Calculated properties

rev-vdW-DF2 predicts that ZnPbS2 [P4mm] (at 1 GPa) (remark: doubtful) has an average DOS within approximately ±0.2 eV of the Fermi level of 0.142 states/eV per atom.
PBE predicts that K2PbSnCl6 [P4/mmm] has a theoretical smallest direct gap of 1.400 eV.